DFT results

formula & symmetry & case & method & calculated electronic band gap [eV] & experiment \\
\hline
orthorhombic Cr6 Ga4 Pd1 & Cmc2$_1$ & - & DFT-r2SCAN & 0.00 & - \\
orthorhombic Al1 Co1 Li3 Mn1 Mo2 O8 & C222 & - & r2SCAN+U & 2.34 & - \\
orthorhombic O7 P2 V1 & Pbca & - & r2SCAN+U & 0.98 & - \\
monoclinic Hf1 O4 W1 & P2$_1$/c & - & DFT-HSE06 & 0.19 & - \\
orthorhombic B4 Mg5 & Pmmm & without spin polarization & DFT-r2SCAN & 0.00 & - \\
rhombohedral B2 Be7 C3 & R3m & - & r2SCANh & 1.35 & - \\
Cd2NiO2(OH)2 & R-3m & - & DFT-HSE06 & 2.33 & - \\
Mn2Fe5GaN8 & Cm & - & DFT-r2SCAN & 0.00 & - \\
rhombohedral Ca3 Mo1 O6 & R$\bar{3}$ & - & DFT-HSE06 & 4.02 & - \\
triclinic sodium tetratungstate & P$\bar{1}$ & - & G0W0 with spin-orbit coupling & 4.28 & band gap 3.1 eV \\
K3OsNb2O6(BO3)2 & Amm2 & - & DFT-HSE06 & 2.50 & - \\
orthorhombic Bi1 S3 Sb1 & Pnma & without spin polarization & r2SCAN+rVV10 & 1.46 & - \\
YZrSbO6 & P21/c & no spin & DFT-r2SCAN & 3.39 & - \\
Li8Fe7CoAs8 & P-4m2 & - & DFT-r2SCAN & 0.00 & - \\
monoclinic Ga1 Lu1 O1 & C2/c & - & DFT-r2SCAN & 0.00 & - \\
monoclinic Li4 Nb1 O5 & C2/c & - & DFT-HSE06 & 2.71 & - \\
Fe2O3 & Ia-3 & - & r2SCAN+U & 2.12 & band gap 1.9 eV (β) \\
MnC₆O₂N₁₀H₈ & Aea2, orthorhombic & - & DFT-HSE06 & 4.29 & - \\
orthorhombic Fe2 Mo1 O6 & Pbcn & - & r2SCAN+U & 2.11 & - \\
ZrNbO4 & P-1 & - & DFT-r2SCAN & 0.22 & - \\
monoclinic Ir1 Mn1 Ni1 Sc1 Y1 & P2/c & - & DFT-r2SCAN & 0.00 & - \\
Zn3O2Te & Cc & - & r2SCAN+rVV10 & 0.57 & - \\
tetragonal La1 N1 Ni2 O5 & I$\bar{4}$2m & - & r2SCAN+U & 0.06 & - \\
WBeB & P-6m2 & - & DFT-r2SCAN & 0.00 & - \\
Na7GaCr10O20 & R3m & - & r2SCAN+U & 1.47 & - \\
ZrRuP2 & Pbcm & - & r2SCAN+rVV10 & 0.00 & - \\
hexagonal strontium carbonate & P6$_3$/m & - & DFT-r2SCAN & 4.40 & - \\
tetragonal Co1 Cr1 Ir1 Pd1 Pt1 Zn3 & P4mm & - & DFT-r2SCAN & 0.00 & - \\
monoclinic Nb1 Ni1 O5 Y1 & C2/c & - & r2SCAN+U & 3.28 & - \\
monoclinic Ga1 Hf1 O6 Sb1 & Pc & - & r2SCAN+rVV10 & 2.33 & - \\
trigonal Au2 Mn2 O5 & P$\bar{3}$m1 & - & r2SCAN+U & 0.00 & - \\
rhombohedral Sb2 Se2 Te1 & R3m & - & DFT-HSE06 & 0.64 & - \\